{"compound": "rhombohedral ScZn2SbO6", "space_group": "R3", "system": "+1.2% uniaxial strain along [0001]", "method": "PBEsol", "strain energy [meV atom⁻¹]": 0.938, "σ (uniaxial, tension positive) [GPa]": 2.275}
{"compound": "hexagonal Ga3As2Sb", "space_group": "P63mc", "method": "r2SCAN", "ρ_calc [g/cm³]": 5.373, "mean nearest-neighbour (NN) spacing [Å]": 2.490, "unit-cell parameter a [Å]": 4.106, "lattice constant c [Å]": 20.35, "mean bond length between the Ga site and its 4 nearest neighbours [Å]": 2.526}
{"compound": "cubic Sr3PBr3", "space_group": "Pm-3m", "method": "r2SCAN+D3(BJ)-ATM", "heat of formation [eV atom⁻¹]": -2.2}
{"compound": "orthorhombic SrAlPt2Ga4", "space_group": "Amm2", "system": "on the lattice of SrMgPt2Ga4", "method": "WC", "density of states within about 0.2 eV of the Fermi energy [states/eV per atom]": 0.382}
{"compound": "Mn6GaSn2Si3", "space_group": "Cmmm", "system": "at 4 GPa", "method": "LDA", "density of states within about 0.4 eV of the Fermi energy [states/eV per atom]": 1.125, "spin polarisation in the vicinity of the Fermi level [%]": -20.90, "maximum local spin moment [μB]": 1.198}
{"compound": "trigonal YGa4AlN6", "space_group": "P3m1", "method": "r2SCAN", "volume [A^3/atom]": 12}
{"compound": "CoPt2NiSi2", "space_group": "R3m", "method": "PBEsol", "lowest zone-center optical phonon frequency (negative if imaginary) [1/cm]": 106.9}
{"compound": "monoclinic KSeAsS", "space_group": "Cc", "method": "PBEsol", "average electronic part of the relative permittivity": 4.932, "long-wavelength index of refraction (isotropic average)": 2.221}
{"compound": "rhombohedral SnHg2ZnTe4", "space_group": "R3m", "method": "PET-OMat-S (machine-learned potential)", "volume [A^3/atom]": 37}
{"compound": "Al2C", "space_group": "P-3m1", "method": "optB86b-vdW", "volume [A^3/atom]": 14}
{"compound": "monoclinic BiSAt", "space_group": "P21/m", "method": "PET-MAD-S 1.6 (machine-learned potential)", "remark": "doubtful: it relaxed to a cell whose proportions differ from the given one's by over 8%", "volume [A^3/atom]": 37}
{"compound": "trigonal HgSe", "space_group": "P3221", "system": "-2.25% uniaxial strain along [1-100]", "method": "r2SCAN", "strain energy [meV atom⁻¹]": 0.815, "σ (uniaxial, tension positive) [GPa]": -0.421}
{"compound": "tetragonal KNaCs2Se2", "space_group": "P4mm", "method": "PBEsol", "absorption edge at α = 10 μm⁻¹ [eV]": 2.686, "589 nm reflectivity [%]": 19.50, "n at 589 nm": 2.571, "k at 589 nm": 0.155, "n at 193 nm": 1.190, "k at 193 nm": 1.069}
{"compound": "rhombohedral ordered Mg0.5Hg0.5O", "space_group": "R-3m", "method": "MS0", "calculated E_g [eV]": 2.3}
{"compound": "rhombohedral FrPtF6", "space_group": "R-3m", "system": "+2% biaxial strain in the (0001) plane, other dimensions held", "method": "HSE03", "remark": "without LO-TO splitting", "highest optical phonon frequency at Γ [1/cm]": 645}
{"compound": "Co2HfV", "space_group": "P4/mmm", "method": "HSE06", "density of states within about 0.4 eV of the Fermi energy [states/eV per atom]": 0.351, "spin polarisation in the vicinity of the Fermi level [%]": 31.98, "maximum zone-centre vibrational frequency of the computational cell [1/cm]": 247.7, "maximum local spin moment [μB]": 1.572, "mixing enthalpy with respect to Pm-3m CoV and Pm-3m CoHf [meV atom⁻¹]": 41.52}
{"compound": "tetragonal La3AgN3", "space_group": "P4/mmm", "method": "r2SCAN+SOC", "density of states within about 0.2 eV of the Fermi energy [states/eV per atom]": 0.300}
{"compound": "hexagonal Mg2ZrZn6", "space_group": "P6/mmm", "method": "HSE06", "density of states within about 0.2 eV of the Fermi energy [states/eV per atom]": 0.388}
{"compound": "trigonal SrCaAu2Sn2", "space_group": "P-3m1", "method": "r2SCAN+D3(BJ)-ATM+SOC", "density of states within about 0.2 eV of the Fermi energy [states/eV per atom]": 0.283}
{"compound": "orthorhombic Ag2B", "space_group": "Immm", "method": "PBEsol", "volume [A^3/atom]": 14}
{"compound": "tetragonal Mg2Y6Ga3Si", "space_group": "I4mm", "system": "-2.4% biaxial strain in the (001) plane, other dimensions held", "method": "PBEsol", "density of states within about 0.4 eV of the Fermi energy [states/eV per atom]": 0.626, "strain energy [meV atom⁻¹]": 11.68, "mean in-plane stress σ_∥ (positive = tensile) [GPa]": -3.560}
{"compound": "orthorhombic Ga4NP3", "space_group": "Amm2", "method": "r2SCAN", "unit-cell parameter a [Å]": 3.695, "b-axis lattice constant [Å]": 7.407, "lattice constant c [Å]": 10.44, "ρ_calc [g/cm³]": 4.485, "mean nearest-neighbour (NN) spacing [Å]": 2.167}
{"compound": "TiMnPb", "space_group": "P63/mmc", "method": "vdW-DF", "remark": "doubtful", "density of states within about 0.2 eV of the Fermi energy [states/eV per atom]": 0.882, "spin polarisation in the vicinity of the Fermi level [%]": -11.54, "maximum local spin moment [μB]": 3.415}
{"compound": "monoclinic ordered Sr0.25Ca0.75O2", "space_group": "P2", "method": "SevenNet-0 (machine-learned potential)", "heat of formation [eV atom⁻¹]": -1.9}